Q: What does r2SCAN+rVV10 with HSE06 band edges give for Rb on Tb's site in Rb2TbScTe4 in P2/m (in the growth that favours it most) (remark: further charges may be stable)?
A: The formation energy with the Fermi level at midgap is 1.18 eV.